{"formula": "interstitial H near the interface of monoclinic HfO2(001) on amorphous SiO2", "case": "6.3 Å into the amorphous SiO2 from interface 1, bonded to 1 O at charge +1, bonded to 1 Si at charge -1", "xc": "HSE06", "remark": "one site in one model; shallow levels aren't counted; its depth differs with its charge", "stable charge state with the Fermi level at the VBM of monoclinic HfO₂ [e]": 1, "charge state of lowest formation energy, Fermi level at the CBM of monoclinic HfO₂ [e]": -1}